| crystal | symmetry | method | result |
|---|---|---|---|
| Ca$_{2}$NiSn$_{6}$ | Amm2, No. 38 | DFT (r2SCAN) | mean Bader charge (Ca) 1.39 e; mean Bader charge (Ni) -0.63 e; mean Bader charge (Sn) -0.36 e |
| 2H-CsNiF$_{3}$ | - | r²SCAN+U | mean Bader charge (Cs) 0.93 e; mean Bader charge (Ni) 1.44 e; mean Bader charge (F) -0.79 e |
| Na$_{5}$TcO$_{6}$ | C2/m, No. 12 | DFT (r2SCAN) | mean Bader charge (Na) 0.87 e; mean Bader charge (Tc) 2.72 e; mean Bader charge (O) -1.18 e |
| Fe$_{5}$Ni$_{7}$ | C2/m, No. 12 | DFT (r2SCAN) | mean Bader charge (Fe) 0.31 e; mean Bader charge (Ni) -0.22 e |
| Zr$_{2}$TiZn$_{5}$ | I4/mmm, No. 139 | DFT (r2SCAN) | mean Bader charge (Zr) 1.04 e; mean Bader charge (Ti) 1.16 e; mean Bader charge (Zn) -0.65 e |
| Er$_{2}$FeGa$_{8}$ | P4/mmm, No. 123 | DFT (r2SCAN) | mean Bader charge (Er) 1.39 e; mean Bader charge (Fe) -0.24 e; mean Bader charge (Ga) -0.32 e |
| VMnAs$_{2}$ | Pnnm, No. 58 | DFT (r2SCAN) | mean Bader charge (V) 1.17 e; mean Bader charge (Mn) 0.88 e; mean Bader charge (As) -1.03 e |
| Ba$_{5}$RhI$_{5}$ | C2/m, No. 12 | r²SCAN+rVV10 | mean Bader charge (Ba) 1.25 e; mean Bader charge (Rh) -2.19 e; mean Bader charge (I) -0.81 e |
| CrO₂Si | P2/c | r²SCAN+U | mean Bader charge (Cr) 1.80 e; mean Bader charge (Si) 0.95 e; mean Bader charge (O) -1.38 e |
| BaMg4In2 | P42/mnm | DFT (r2SCAN) | mean Bader charge (Ba) 1.16 e; mean Bader charge (Mg) 1.04 e; mean Bader charge (In) -2.67 e |
| V$_{6}$MoRh$_{5}$ | P2/m, No. 10 | DFT (r2SCAN) | mean Bader charge (V) 1.03 e; mean Bader charge (Mo) -0.28 e; mean Bader charge (Rh) -1.18 e |
| La$_{2}$MgPd$_{3}$Sb$_{4}$ | P$\bar{4}$m2, No. 115 | DFT (r2SCAN) | mean Bader charge (La) 1.60 e; mean Bader charge (Mg) 1.58 e; mean Bader charge (Pd) -0.78 e; mean Bader charge (Sb) -0.61 e |
| KTl$_{2}$SbF$_{6}$ | P2$_{1}$/c, No. 14 | DFT (r2SCAN) | mean Bader charge (K) 0.89 e; mean Bader charge (Tl) 0.87 e; mean Bader charge (Sb) 2.24 e; mean Bader charge (F) -0.81 e |
| PbCd$_{2}$Cl$_{6}$ | P$\bar{3}$1m, No. 162 | r²SCAN+rVV10 | mean Bader charge (Pb) 1.38 e; mean Bader charge (Cd) 1.23 e; mean Bader charge (Cl) -0.64 e |
| C$_{6}$H$_{6}$ClNO$_{2}$ | P2$_{1}$/c, No. 14 | r²SCAN+rVV10 | mean Bader charge (C) 0.51 e; mean Bader charge (H) 0.15 e; mean Bader charge (O) -1.19 e; mean Bader charge (N) -1.36 e; mean Bader charge (Cl) -0.25 e |
| Ti$_{2}$TaZnC | P4/mmm, No. 123 | DFT (r2SCAN) | mean Bader charge (Ti) 1.32 e; mean Bader charge (Ta) 0.83 e; mean Bader charge (Zn) -1.13 e; mean Bader charge (C) -2.35 e |
| Hf2CuAl3 | R-3m | DFT (r2SCAN) | mean Bader charge (Hf) 1.01 e; mean Bader charge (Cu) -1.77 e; mean Bader charge (Al) -0.09 e |
| V$_{2}$O$_{3}$(OH) | Pm, No. 6 | r²SCAN+U | mean Bader charge (V) 2.10 e; mean Bader charge (O) -1.20 e; mean Bader charge (H) 0.60 e |
| Li$_{4}$AlSbO$_{6}$ | C2, No. 5 | DFT (r2SCAN) | mean Bader charge (Li) 0.90 e; mean Bader charge (Al) 2.58 e; mean Bader charge (Sb) 3.02 e; mean Bader charge (O) -1.53 e |
| Zr$_{8}$VSn$_{2}$ | Immm, No. 71 | DFT (r2SCAN) | mean Bader charge (Zr) 0.53 e; mean Bader charge (V) -0.84 e; mean Bader charge (Sn) -1.69 e |
| LaSnSi | Cmcm, No. 63 | DFT (r2SCAN) | mean Bader charge (La) 1.43 e; mean Bader charge (Sn) -0.49 e; mean Bader charge (Si) -0.95 e |
| La$_{3}$ThPa$_{2}$N$_{6}$ | C2/m, No. 12 | DFT (r2SCAN) | mean Bader charge (La) 1.36 e; mean Bader charge (Th) 2.08 e; mean Bader charge (Pa) 2.29 e; mean Bader charge (N) -1.79 e |
| Sc$_{5}$TaC$_{4}$ | C2/m, No. 12 | DFT (r2SCAN) | mean Bader charge (Ta) 2.03 e; mean Bader charge (C) -2.13 e |
| Ta$_{4}$AlGeC$_{2}$ | P$\bar{6}$m2, No. 187 | DFT (r2SCAN) | mean Bader charge (Ta) 1.27 e; mean Bader charge (Al) -0.15 e; mean Bader charge (Ge) -0.95 e; mean Bader charge (C) -2.00 e |
| MnCoNiZn | F-43m | DFT (r2SCAN) | mean Bader charge (Mn) 0.55 e; mean Bader charge (Co) -0.24 e; mean Bader charge (Ni) -0.45 e; mean Bader charge (Zn) 0.13 e |
| Cs₂Sc₂Te₆U | C2/m | r²SCAN+rVV10 | mean Bader charge (Cs) 0.78 e; mean Bader charge (Sc) 1.71 e; mean Bader charge (U) 1.80 e; mean Bader charge (Te) -1.13 e |
| CdMnH$_{2}$F$_{8}$ | C2/m, No. 12 | r²SCAN+U+rVV10 | mean Bader charge (Cd) 1.55 e; mean Bader charge (Mn) 2.27 e; mean Bader charge (H) 0.76 e; mean Bader charge (F) -0.67 e |
| TaO2 | I41/amd | DFT (r2SCAN) | mean Bader charge (Ta) 2.58 e; mean Bader charge (O) -1.29 e |
| Co3Mn3Nb2O16 | P1 | r²SCAN+U | mean Bader charge (Co) 1.58 e; mean Bader charge (Mn) 2.00 e; mean Bader charge (Nb) 2.87 e; mean Bader charge (O) -1.03 e |
| BaPt2In | P63/mmc | DFT (r2SCAN) | mean Bader charge (Ba) 1.33 e; mean Bader charge (Pt) -0.96 e; mean Bader charge (In) 0.58 e |
| La5Sn2N2 | P4/mmm | r²SCAN+rVV10 | mean Bader charge (La) 1.49 e; mean Bader charge (Sn) -1.94 e; mean Bader charge (N) -1.79 e |
| BaGa$_{2}$TeO$_{6}$ | C2/c, No. 15 | DFT (r2SCAN) | mean Bader charge (Ba) 1.63 e; mean Bader charge (Ga) 1.94 e; mean Bader charge (Te) 2.43 e; mean Bader charge (O) -1.32 e |